Formula  System  Method  Total Hirshfeld charge on the first reactant's atoms [e]  Net spin population on the first reactant's atoms
exit-channel complex of the gas-phase ReCl5 + SiH(CH3)3 → ReHCl4 + SiCl(CH3)3 ligand exchange  triplet state  ωB97X-V  -0.21  2.01